First-principles data

compound	symmetry	functional	formation enthalpy [eV per atom]
Al₆N₃AsP₂	No. 157	PET-OMAD-S (machine-learned potential)	-0.64
Al₂Ga₂P₃As	No. 8	PET-OMat-S (machine-learned potential)	-0.49